{"formula": "TaMnB4", "sg": "P6/mmm", "case": "Cr substituting for Mn, 1 in 8", "xc": "SOGGA", "density of states N(E) averaged over approximately EF ± 0.4 eV [states/eV per atom]": 0.283, "spin polarization near the Fermi level [%]": 7.69, "total spin moment per cell [μB]": 0.215, "largest atomic spin magnetic moment [μB]": 2.113}
{"formula": "anti-CdI2-type ditantalum carbide", "case": "C-site Ge, 1 out of 9", "xc": "PBEsol", "density of states N(E) averaged over approximately EF ± 0.4 eV [states/eV per atom]": 0.363}
{"formula": "TiClI2", "sg": "Ama2", "case": "Ti-site Hf, 1 out of 8", "xc": "rMS-RPBEl", "remark": "doubtful: the cells may differ in a second way, such as a distortion that only some of them made, so their differences needn't come from the stated change", "density of states N(E) averaged over approximately EF ± 0.4 eV [states/eV per atom]": 0.401, "spin polarization near the Fermi level [%]": 62.63, "largest atomic spin magnetic moment [μB]": 1.049}
{"formula": "NiZn6", "sg": "Cmcm", "xc": "HSE06", "density of states N(E) averaged over approximately EF ± 0.4 eV [states/eV per atom]": 0.214}
{"formula": "ZrCoNi6", "sg": "P4/mmm", "xc": "r2SCAN", "density of states N(E) averaged over approximately EF ± 0.4 eV [states/eV per atom]": 0.828, "spin polarization near the Fermi level [%]": -67.25, "largest atomic spin magnetic moment [μB]": 2.182, "orbital moment m_orb of the most strongly magnetic element [μB]": 0.075}
{"formula": "ordered W2.5Mo2.5Ge3", "sg": "P1", "case": "neutral antisite W on the Mo sublattice (6-fold site), 32 atoms/cell", "xc": "LDA", "density of states N(E) averaged over approximately EF ± 0.4 eV [states/eV per atom]": 0.650}
{"formula": "HfMoO4", "sg": "Cmmm", "xc": "r2SCAN", "remark": "doubtful: the average over energy may be far from the value at the Fermi level itself, and can even change the other way", "density of states N(E) averaged over approximately EF ± 0.4 eV [states/eV per atom]": 0.279}
{"formula": "Hf2Cu2SnSiAs2", "sg": "P-4m2", "xc": "r2SCAN", "density of states N(E) averaged over approximately EF ± 0.4 eV [states/eV per atom]": 0.176}